Calculated properties

We ran r2SCAN meta-GGA on the (1 0 0) facet of SnRhY$_{2}$ (No. 11) (t$_{film}$ = 11.6 Å) and found that its N(E) within ~0.2 eV of E$_{F}$ is 0.681 states/eV per atom. We ran r2SCAN meta-GGA on SnCd$_{4}$STe$_{2}$Se$_{2}$ (No. 12) and found that its N(E) within ~0.4 eV of E$_{F}$ is 0.119 states/eV per atom. When a neutral K vacancy (6-fold site) in K3Pt2O4 (Cmcm) (36-atom cell, from the pure elements) is calculated with r2SCAN meta-GGA, the ΔE$_{f}$ is 2.8 eV. When Mo$_{2}$ZnMgO$_{8}$ (No. 3) is calculated with r2SCAN meta-GGA, the unit-cell edge length a is 4.685 Å, the lattice constant b is 5.715 Å and the lattice parameter c is 4.886 Å.